Computed values

- CdGa₄As₄S (R3m), Mg incorporated on the Ga sublattice, Wyckoff position 3a (0, 0, 0.6): HSE06 hybrid DFT transition level above valence band (0/-1) 0.04 eV, transition level below conduction band (0/-1) 1.20 eV
- olivine-type Mg₂GeS₄, F incorporated on the S sublattice, 8d: 0.17, 0.52, 0.25: r2SCAN with HSE06 band edges (remark: further charges may be stable) transition level above valence band (+1/-1) 2.04 eV, transition level below conduction band (+1/-1) 1.46 eV
- Sr₆SnO₈ (Fm3̄m), Sr interstitial: r2SCAN with HSE06 band edges (remark: further charges may be stable) transition level above valence band (+2/+1) 3.82 eV, transition level below conduction band (+2/+1) 0.15 eV, transition level above valence band (+1/0) 3.93 eV, transition level below conduction band (+1/0) 0.04 eV
- Zn₂TeSe (P3m1), vanadium incorporated on the Zn sublattice, 1b position, fractional coordinates 1/3, 2/3, 0.47: r2SCAN+rVV10 with HSE06 band edges transition level above valence band (+1/0) 0.68 eV, transition level below conduction band (+1/0) 0.82 eV
- Hf3TiO8 (P-1), interstitial H: r2SCAN with HSE06 band edges transition level above valence band (+1/0) 3.78 eV, transition level below conduction band (+1/0) 0.81 eV, transition level above valence band (0/-1) 3.99 eV, transition level below conduction band (0/-1) 0.59 eV
- IrV3O9 (C2/c), Mo on V's site, site 4e at 0 0.47 0.25: HSE06 hybrid DFT (remark: further charges may be stable) transition level above valence band (+1/0) 0.90 eV, transition level below conduction band (+1/0) 0.77 eV
- alpha-Al₂O₃, Si incorporated on the Al sublattice neighboring C incorporated on the O sublattice: HSE06 hybrid DFT transition level above valence band (0/-1) 4.78 eV, transition level below conduction band (0/-1) 3.33 eV, transition level above valence band (-1/-3) 7.56 eV, transition level below conduction band (-1/-3) 0.55 eV
- Ca2Ta2O7 (C2/m), O vacancy, site 4i at 0.43 0 0.71: HSE06 hybrid DFT transition level above valence band (-1/-2) 6.23 eV, transition level below conduction band (-1/-2) 0.02 eV
- Sr2HfO4 (I41/acd), O vacancy, site 16d at 0 0.25 0.29: DD-RSH-CAM (remark: further charges may be stable; The perfect crystal gains by a distortion that a defect or a carrier set off in another calculation, so it is probably unstable at 0 K, and these numbers are for the undistorted form) transition level above valence band (+2/+1) 4.22 eV, transition level below conduction band (+2/+1) 2.65 eV, transition level above valence band (+1/0) 5.08 eV, transition level below conduction band (+1/0) 1.79 eV
- scheelite-type CaWO₄, N incorporated on the O sublattice: HSE06 hybrid DFT transition level above valence band (0/-1) 2.27 eV, transition level below conduction band (0/-1) 3.42 eV
- m-HfO₂, Ta incorporated on the Hf sublattice neighboring Ca incorporated on the Hf sublattice: HSE06 hybrid DFT transition level above valence band (-1/-2) 5.02 eV, transition level below conduction band (-1/-2) 0.67 eV, transition level above valence band (-2/-3) 5.64 eV, transition level below conduction band (-2/-3) 0.05 eV
- LaCuOSe (P4/nmm), N incorporated on the O sublattice: HSE06 hybrid DFT transition level above valence band (0/-1) 0.04 eV, transition level below conduction band (0/-1) 2.68 eV
- cubic In₂O₃, W incorporated on the In sublattice neighboring C incorporated on the O sublattice: r2SCAN meta-GGA (remark: the host may rearrange around C_O–W_In(+8); C_O–W_In(+8) may not be converged; C_O–W_In(+7) has rearranged away from the named sites; the host may rearrange around C_O–W_In(+7); C_O–W_In(+7) may not be converged; a level of C_O–W_In may be missing) transition level above valence band (+8/+7) -0.93 eV
- sinoite (Si₂ON₂), Si on the N site: HSE06 hybrid DFT (remark: further charges may be stable) transition level above valence band (+3/+1) 1.07 eV, transition level below conduction band (+3/+1) 5.51 eV, transition level above valence band (+1/0) 1.69 eV, transition level below conduction band (+1/0) 4.90 eV, transition level above valence band (0/-1) 3.06 eV, transition level below conduction band (0/-1) 3.53 eV
- FeSbSe (P2₁/c), vacancy on the Se sublattice: r2SCAN with HSE06 band edges transition level above valence band (+1/0) 0.67 eV, transition level below conduction band (+1/0) 0.49 eV
- zinc blende SiGe, vacancy on the Si sublattice neighboring As incorporated on the Si sublattice, atomically ordered alloy: HSE06 hybrid DFT (remark: As_Si–v_Si(-2) can rearrange into a lower defect; As_Si–v_Si(-3) can rearrange into a lower defect) transition level above valence band (-2/-3) 1.00 eV, transition level below conduction band (-2/-3) 0.10 eV